DFT results

| crystal | symmetry | system | method | calculated electronic band gap [eV] | experimental value |
|---|---|---|---|---|---|
| Os2Se5 | No. 12 | - | HSE06 | 0.0 | - |
| Mg2AsI | No. 160 | - | PBEsol | 0.9 | - |
| YAgO2 | No. 194 | at 4 GPa | MGGAC | 2.9 | - |
| IrCu3 | No. 194 | - | LAK | 0.0 | - |
| Rb2PdS2 | No. 71 | - | PBEsol | 1.0 | - |
| MgZnIn | No. 216 | - | HSE12s | 0.0 | - |
| 1T-PdSe2 | - | +1% strain applied along the [0001] axis | rev-vdW-DF2 | 0.0 | unstrained PdSe2 (distorted pyrite-type orthorhombic, Pbca): band gap = 0.4 eV |
| AgCd2InS4 | I-42m | at 3 GPa | PBE0 | 2.5 | - |
| Zn2SnSiP4 | I-4 | - | HSE06 | 2.0 | - |
| ScAgZrS4 | Imma | - | LDA | 0.4 | - |
| half-Heusler ZrCoBi | - | -1% strain applied along the [110] axis | HSE06 | 1.3 | - |
| Mg4Se3O5 | No. 146 | - | HSE06 | 2.7 | - |